compound; space group; case; theory; result; measured
Si2GeSn; Pmm2; +2% uniaxial strain along [001]; PBEsol; "lattice parameter along the a axis 4.032 angstrom; b-axis length 4.054 angstrom; unit-cell parameter c 5.899 angstrom; density ρ 4.263 g/cm3; nearest-neighbor distance averaged over all atoms 2.454 angstrom; min. Sn–1NN distance 2.573 angstrom"; -
Ni4LuP2; P42/mnm; -; PBEsol; "lattice parameter along the a axis 6.941 angstrom; unit-cell parameter c 3.545 angstrom; density ρ 9.173 g/cm3; nearest-neighbor distance averaged over all atoms 2.329 angstrom; min. Lu–1NN distance 2.746 angstrom; maximum first-shell bond length around lutetium 3.103 angstrom"; a = 7.047, c = 3.583 Å (polycrystal, powder X-ray diffraction)
LaBa2SbO6; C2/m; -; PBEsol; "lattice parameter along the a axis 10.52 angstrom; b-axis length 6.072 angstrom; unit-cell parameter c 6.137 angstrom; density ρ 6.548 g/cm3; nearest-neighbor distance averaged over all atoms 2.189 angstrom; β (conventional cell) 125.2 degrees"; -
ordered Ge2.5Si0.5C; R3m; -2% biaxial strain in the (0001) plane; PBEsol; "lattice parameter along the a axis 3.509 angstrom; unit-cell parameter c 36.30 angstrom; density ρ 5.346 g/cm3; nearest-neighbor distance averaged over all atoms 2.112 angstrom; min. C–1NN distance 1.981 angstrom; maximum first-shell bond length around carbon 2.113 angstrom"; -